Computed values

Q: What does r2SCAN+rVV10 with HSE06 band edges give for Mg on Li's site in CsLiHgTe2 in I-4m2 (in the growth that favours it most)?
A: The defect formation energy at the valence band maximum (q = +1) is -0.73 eV, the defect formation energy at the valence band maximum (q = 0) is 0.76 eV and the defect formation energy at the valence band maximum (q = -1) is 2.75 eV.

Task: estimate the r2SCAN result for a tetragonal SrPdGe3(100) slab in I4mm (outermost layer SrPdGe3, subsurface SrPdGe3).
Answer: electron work function 3.82 eV

Task: estimate the r2SCAN with HSE06 band edges result for a S-on-Zn antisite in cubic ordered ZnSe0.75S0.25 in P-43m.
Answer: E_ZPL (hole capture, initial charge -1) 1.70 eV and Franck-Condon shift d_FC for capture of a hole by a center of charge -1 1.18 eV

Q: What does PBE0 give for the complex formed by a vacant Al site and a Mg atom occupying an Al lattice site in θ-aluminium oxide (remark: Mg_Al–v_Al(+2) can rearrange into a lower defect; the host may rearrange around Mg_Al–v_Al(+2); Mg_Al–v_Al can rearrange into a lower defect; the host may rearrange around v_Al(+1))?
A: The binding energy E_b for (Mg_Al-Va_Al)²⁺ formed from Mg_Al⁺ + Va_Al⁺ (positive means attraction) is 0.69 eV.

Q: What does r2SCAN give for a monoclinic BiAlS2(111) slab in C2/c (outermost layer 2 S, subsurface Bi)?
A: The specific surface energy is 0.34 J/m².

Task: estimate the HSE06 result for a C atom occupying an O lattice site in bixbyite indium sesquioxide in Ia-3 (remark: C_O(+6) may not be converged; the host may rearrange around C_O(+4)).
Answer: (6+/4+) thermodynamic transition level above the valence band edge 1.34 eV and (6+/4+) thermodynamic transition level below the conduction band edge 1.26 eV

Task: estimate the r2SCAN with HSE06 band edges result for Cl on O's site in Ga4TiO8 in C2/m (site 4i at 0.44 0 0.08) (remark: further charges may be stable).
Answer: luminescence band width at 300 K for capture of a hole by the defect with charge 0 0.62 eV

Task: estimate the r2SCAN with HSE06 band edges result for a Nb atom occupying a Hf lattice site in ferroelectric orthorhombic hafnium dioxide.
Answer: E_ZPL (hole capture, initial charge 0) 3.73 eV, Franck-Condon shift d_FC for capture of a hole by a center of charge 0 0.93 eV, average phonon energy ⟨ħω⟩ for hole trapping at a defect of charge 0 73 meV, lower bound to the Huang-Rhys S factor for hole capture at a centre in charge state 0 12.7, classical activation barrier to radiationless hole capture at a centre of charge 0 2.11 eV and photoluminescence peak energy for radiative recombination of a valence-band hole with the defect in charge state 0 2.80 eV

Q: What does r2SCAN+U give for a triclinic La5Mo2O12(010) slab in P1 (outermost layer O (out of 4 O), subsurface LaMo2O4, from the bulk band edges)?
A: The valence band maximum below the vacuum level is 5.32 eV.

Task: estimate the r2SCAN result for a monoclinic Lu6Ge4O17(10-2) slab in P2/c (outermost layer O, subsurface half a layer of O and Lu).
Answer: outward displacement of the outermost O atoms relative to the slab centre 0.01 angstrom

Task: estimate the HSE06 result for diffusion of interstitial C in zinc blende boron nitride in F-43m (net charge 0).
Answer: energy barrier for three-dimensional migration 1.75 eV

Task: estimate the r2SCAN+U result for a (011)-oriented surface of orthorhombic FeVO4 (iron(III) vanadate) in Cmcm (outermost layer 3 O, subsurface O, from the bulk band edges).
Answer: valence band maximum below the vacuum level 8.32 eV

Q: What does r2SCAN with HSE06 band edges give for a Sr atom occupying a K lattice site in rhombohedral K7BaY2B15O30 in R32 (9d site (0.49, 0, 0), growth conditions most favorable to the defect) (remark: further charges may be stable)?
A: The defect formation energy at the valence band maximum (q = +1) is -4.07 eV.

Q: What does r2SCAN+rVV10 give for orthorhombic Sb (elemental antimony) in Cmce?
A: The density of states at the Fermi energy including spin-orbit interaction is 0.09 per eV per atom.

Q: What does r2SCAN give for a (210)-oriented surface of orthorhombic HfAs2 (hafnium diarsenide) in Pnma (outermost layer Hf, subsurface As)?
A: The mean tensile surface stress (τ_11 + τ_22)/2 is 2.1 N/m.

Q: What does r2SCAN give for a tetragonal calcium titanium oxide perovskite(100) slab (outermost layer O, subsurface CaTiO)?
A: The mean tensile surface stress (τ_11 + τ_22)/2 is 0.5 N/m.